Calculated properties

r2SCAN meta-GGA run on TbPS4 in I41/acd, (112) surface, ending in S over half a plane of S and S, from the bulk band edges (remark: 4f levels left out) finished: IP = 6.76 eV
r2SCAN with HSE06 band edges run on yttrium scandium indium sulfide Y2ScInS6 in R3, Sn-for-In substitution finished: E(0/+) - E_VBM = 1.72 eV, E_CBM - E(0/+) = 0.93 eV, E(-/0) - E_VBM = 1.75 eV, E_CBM - E(-/0) = 0.90 eV